{"formula": "Fe2Pd3Ni intermetallic", "case": "(100) slab, film thickness ca. 12 Å, Miller indices {112} in the underlying tetragonal lattice, Ru substitution at the outermost Fe positions", "xc": "PBEsol", "work function [eV]": 4.51}
{"formula": "Fe2CoNi4 intermetallic", "sg": "R3m", "case": "(11-20)-oriented surface, film thickness 4.9 Å", "xc": "r²SCAN", "near-Fermi-level density of states (DOS, window half-width ≈ 0.2 eV) [states/eV per atom]": 0.852, "spin polarization ratio near the Fermi energy [%]": -61.55, "max. atomic spin moment ms [μ_B]": 3.248}
{"formula": "Rb2KAs", "sg": "P63/mmc", "case": "(0001) surface, 10.7 Å film", "xc": "HSE12s", "electron affinity χ [eV]": 1.54}
{"formula": "In4NPAs2", "sg": "P-42m", "case": "neutral N vacancy, 32-atom cell, from the pure elements", "xc": "PBEsol", "E_form [eV]": 0.95}